Task: estimate the r2SCAN+rVV10 result for Mo(CO)₆/Si(110):H, with each top-layer Si bonded to a single H (associative (non-dissociative) adsorption at 0.80 nm⁻²).
Answer: closest-contact distance between adsorbate O and surface Si atoms not bonded to each other 3.54 Å